Simulation summary

We ran DFT-r2SCAN on monoclinic AlIn2N3 in Cc and found that its mean In-site bond distance (CN = 3) is 2.155 Å.